Calculated properties

DD-r2SCAN + one-dimensional multiphonon theory with HSE06 coupling predicts that a H_i-Ga_As pair in GaAs (total spin moment of 0 μB in the +1 charge state and 1 μB in the 0 charge state) (remark: the spin is unsure; from an extrapolated curve; near or past the s-wave limit, so it only shows fast capture; such values missed their lab check badly, and real capture can be far faster) has a hole capture cross section by direct multiphonon emission at room temperature for the defect in charge state 0 of 1.3e-13 cm².
DD-r2SCAN + one-dimensional multiphonon theory with HSE06 coupling predicts that a V_O-S_O pair in beta-Ga2O3 (C2/m, No. 12) (on O bonded to 3 Ga at 1.91 Å on average and O bonded to 3 Ga at 1.91 Å on average, magnetization 1 μB per cell at charge +1 and 0 μB per cell at charge 0, not the lowest-energy form at charge 0) (remark: one charge is never the lowest (negative U); one vibration describes it poorly; near or past the s-wave limit, so it only shows fast capture; such values missed their lab check badly, and real capture can be far faster) has a direct nonradiative multiphonon electron capture cross section at room temperature, initial charge state +1 of 7.4e-13 cm².
HISS + one-dimensional multiphonon theory with HSE06 coupling predicts that Si on C's site next to interstitial H in 4H-SiC (P63mc) (on the quasi-cubic site of C, net spin 0 μB at charge +1 and 1 μB at charge 0, in a metastable form at charge 0) (remark: one charge is never the lowest (negative U); from an extrapolated curve; such values missed their lab check badly, and real capture can be far faster) has a direct nonradiative multiphonon electron capture cross section at room temperature, initial charge state +1 of 5e-14 cm².
r2SCAN + one-dimensional multiphonon theory with HSE06 coupling predicts that Cu on Ti's site in anatase TiO2 (I41/amd) (net spin 2 μB at charge -1 and 1 μB at charge -2) (remark: the carrier changes its orbital on the way; from an extrapolated curve; other routes probably dominate; such values missed their lab check badly, and real capture can be far faster) has a direct nonradiative multiphonon electron capture cross section at room temperature, initial charge state -1 of 1.2e-17 cm².
r2SCAN + one-dimensional multiphonon theory with HSE06 coupling gives Ba on Hf's site next to a vacancy of O in monoclinic HfO2 (P21/c) (on the O site with 3 Hf neighbours at a mean 2.08 Å, net spin 1 μB at charge -1 and 0 μB at charge -2) (remark: depends on where the coupling is taken; such values missed their lab check badly, and real capture can be far faster) a direct nonradiative multiphonon electron capture cross section at room temperature, initial charge state -1 of 2.3e-21 cm².
r2SCAN + one-dimensional multiphonon theory with HSE06 coupling gives a Ge_Si-Ge_Si pair in β-Si3N4 (overall spin moment 1 μB when the defect charge is -1, 0 μB when it is -2, metastable arrangement when it is -2) (remark: one charge is never the lowest (negative U); such values missed their lab check badly, and real capture can be far faster) a direct nonradiative multiphonon electron capture cross section at room temperature, initial charge state -1 of 3.7e-19 cm².
r2SCAN + one-dimensional multiphonon theory with HSE06 coupling gives a Fe_B center in cubic BN (overall spin moment 4 μB when the defect charge is +1, 5 μB when it is 0, metastable arrangement when it is +1) (remark: a lower electronic state was found; from an extrapolated curve; such values missed their lab check badly, and real capture can be far faster) a hole capture cross section by direct multiphonon emission at room temperature for the defect in charge state 0 of 1.4e-14 cm².
HSE06 + one-dimensional multiphonon theory predicts that a F_i-Li_Ga pair in GaN (total spin moment of 1 μB in the -2 charge state and 0 μB in the -3 charge state) (remark: the pair isn't bound at some charges; such values missed their lab check badly, and real capture can be far faster) has a direct nonradiative multiphonon electron capture cross section at room temperature, initial charge state -2 of 9.3e-19 cm², a direct nonradiative multiphonon electron capture cross section at T = 150 K, initial charge state -2 of 1.5e-19 cm², a direct nonradiative multiphonon electron capture cross section at T = 450 K, initial charge state -2 of 2e-18 cm², an electron capture coefficient Cn at room temperature by direct multiphonon capture, initial charge state -2 of 2.4e-11 cm³/s and an Ea of the electron capture cross section around 300 K, defect initially in charge state -2 of 0.06 eV.
r2SCAN + one-dimensional multiphonon theory with HSE06 coupling predicts that a Sr_Hf center in ordered Hf0.5Zr0.5O2 (Pc, No. 7) (total spin moment of 1 μB in the -1 charge state and 0 μB in the -2 charge state) (remark: one charge is never the lowest (negative U); the host also self-traps holes; from an extrapolated curve; such values missed their lab check badly, and real capture can be far faster) has a hole capture cross section by direct multiphonon emission at room temperature for the defect in charge state -2 of 5.2e-15 cm².
HSE06 + one-dimensional multiphonon theory gives a Sb_Zr center in monoclinic ZrO2 (P21/c, No. 14) (total spin moment of 1 μB in the 0 charge state and 0 μB in the -1 charge state) (remark: one charge is never the lowest (negative U); such values missed their lab check badly, and real capture can be far faster) a direct nonradiative multiphonon electron capture cross section at room temperature, initial charge state 0 of 1.3e-18 cm², a direct nonradiative multiphonon electron capture cross section at T = 150 K, initial charge state 0 of 4.6e-19 cm², a direct nonradiative multiphonon electron capture cross section at T = 450 K, initial charge state 0 of 4.3e-18 cm², an electron capture coefficient Cn at room temperature by direct multiphonon capture, initial charge state 0 of 8.4e-12 cm³/s and an Ea of the electron capture cross section around 300 K, defect initially in charge state 0 of 0.07 eV.
HSE06 + one-dimensional multiphonon theory gives a vacancy of Si in ZrSiO4 (I41/amd) (net spin 0 μB at charge -2 and 1 μB at charge -3, in a metastable form at charge -2) (remark: one charge is never the lowest (negative U); a lower electronic state was found; the carrier changes its orbital on the way; one vibration describes it poorly; from an extrapolated curve; the repulsion is overstated; such values missed their lab check badly, and real capture can be far faster) a direct nonradiative multiphonon electron capture cross section at room temperature, initial charge state -2 of 2.5e-23 cm², a direct nonradiative multiphonon electron capture cross section at T = 450 K, initial charge state -2 of 3.8e-22 cm², an electron capture coefficient Cn at room temperature by direct multiphonon capture, initial charge state -2 of 1.4e-16 cm³/s and an Ea of the electron capture cross section around 300 K, defect initially in charge state -2 of 0.19 eV.
DD-r2SCAN + one-dimensional multiphonon theory with HSE06 coupling predicts that an Ag_Ti center in tetragonal TiSrO3 (total spin moment of 1 μB in the 0 charge state and 2 μB in the -1 charge state) (remark: one charge is never the lowest (negative U); depends on the cell's size; may include a distortion of the host itself; from an extrapolated curve; other routes probably dominate; such values missed their lab check badly, and real capture can be far faster) has a hole capture cross section by direct multiphonon emission at room temperature for the defect in charge state -1 of 1.7e-15 cm².